According to DFT-r2SCAN, CaIr2Al4 [Pnma] has a calculated energy gap of 0.0 eV.

According to r²SCAN+rVV10, LaAg2Br5 [C2/c] has an average volume per atom of 30 Å3/atom.

At the DFT-r2SCAN level, Ca2CuAuSb2 [Pm] shows a plasma frequency of 0.48 eV, a Fermi-surface rms average of v_F of 3.02 ×10⁵ m/s, a ρλ of 667 ×10⁻¹⁶ Ω m², a smallest intraband plasma frequency of 0.42 eV, an ω_p,max of 0.53 eV and a ρ_0λ along the best axis of 551 ×10⁻¹⁶ Ω m².

According to r²SCAN+rVV10, C20H14F4I2N4O2 [P-1] has a m_e* of 3.30 mₑ.